DFT results

Task: estimate the DFT-HSE06 result for orthorhombic La2CuInSe5 (space group Pnma).
Answer: theoretical Eg 1.33 eV

Task: estimate the DFT-HSE06 result for C12H9NO3 (space group P-1).
Answer: theoretical Eg 2.48 eV

Q: What does DFT-r2SCAN give for orthorhombic ScZrPt4Si2 (space group Amm2)?
A: The theoretical Eg is 0.00 eV.

Task: estimate the DFT-HSE06 result for trigonal Gd2GeAt2 (space group P-3m1).
Answer: theoretical Eg 0.49 eV

Q: What does DFT-HSE06 give for MgRhIrSn (space group F-43m)?
A: The theoretical Eg is 0.00 eV.

Q: What does DFT-r2SCAN give for orthorhombic BaPd2Ag10 (space group Fmmm)?
A: The theoretical Eg is 0.00 eV.

Task: estimate the DFT-r2SCAN result for tetragonal ordered Zr3In0.75Al0.25 (space group P4/mmm).
Answer: theoretical Eg 0.00 eV

Q: What does DFT-r2SCAN give for orthorhombic Mn2Au3Al (space group Cmmm)?
A: The theoretical Eg is 0.00 eV.

Task: estimate the DFT-HSE06 result for AgPb2US5 (space group Cmc21).
Answer: theoretical Eg 1.55 eV

Task: estimate the DFT-HSE06 result for Yb2BiO2(AsO4) (space group Cmc21).
Answer: theoretical Eg 0.87 eV

Task: estimate the DFT-HSE06 result for cubic Rb2CaIrO6 (space group Fm-3m).
Answer: theoretical Eg 0.91 eV

Q: What does DFT-HSE06 give for trigonal MgRuF6 (space group P-31c)?
A: The theoretical Eg is 2.48 eV.

Task: estimate the DFT-HSE06 result for triclinic C11H16Cl2N2OPdS (space group P-1).
Answer: theoretical Eg 3.52 eV

Q: What does DFT-HSE06 give for TbAgSn (space group P63mc) (remark: 4f levels left out)?
A: The theoretical Eg is 0.00 eV.

Task: estimate the DFT-HSE06 result for monoclinic BaSr2Al2As4 (space group C2/m).
Answer: theoretical Eg 0.81 eV

Task: estimate the DFT-r2SCAN result for tetragonal NdCo4B4 (space group P4_2/n) (remark: 4f levels left out).
Answer: theoretical Eg 0.00 eV